When Ge on S's site in Ag2GeS3 (Cmc21) (site 4a at 0 0.36 0.83, in the growth that favours it most) is calculated with r²SCAN with HSE06 band edges, the defect formation enthalpy with the Fermi energy at midgap is 1.14 eV.

We ran r²SCAN with HSE06 band edges on a missing Cu atom (v(Cu)) in Cu2CdSiTe2S2 (Fmm2) (in the growth that favours it most) and found that its defect formation enthalpy with the Fermi energy at midgap is 0.05 eV.

When a Zr-on-Nd substitution (Zr(Nd)) in NdBi2O4Br (P4/mmm) (in the growth that favours it most) is calculated with r²SCAN with HSE06 band edges (remark: further charges may be stable), the defect formation enthalpy with the Fermi energy at midgap is -0.60 eV.

When a H interstitial defect (H(i)) in 1T-ZrS2 (P-3m1) (in the growth that favours it most) is calculated with r²SCAN+rVV10 with HSE06 band edges (remark: further charges may be stable), the defect formation enthalpy with the Fermi energy at midgap is 0.79 eV.

When a S-on-F substitution (S(F)) in GaAlF6 (R-3) (in the growth that favours it most) is calculated with r²SCAN with HSE06 band edges (remark: further charges may be stable), the defect formation enthalpy with the Fermi energy at midgap is 3.08 eV.

We ran r²SCAN with HSE06 band edges on a S antisite on the Zn site (S(Zn)) in Cd2ZnS3 (Imm2) (in the growth that favours it most) and found that its defect formation enthalpy with the Fermi energy at midgap is 2.24 eV.

When a missing Ag atom (v(Ag)) in Ag2GaBO4 (I-4) (site 2c at 0 0.5 0.25, in equilibrium with the phases into which the crystal would decompose) is calculated with r²SCAN with HSE06 band edges, the defect formation enthalpy with the Fermi energy at midgap is 0.47 eV.

When a H interstitial defect (H(i)) in mullite-type Bi2Al4O9 (in the growth that favours it most) is calculated with r²SCAN with HSE06 band edges, the defect formation enthalpy with the Fermi energy at midgap is 0.74 eV.